[DFT-LDA] As2S2O (C2) (remark: doubtful: it includes the strain energy of another functional's geometry): As2O3–As2S3 mixing energy (C2 endmembers as reference) = 86.64 meV atom⁻¹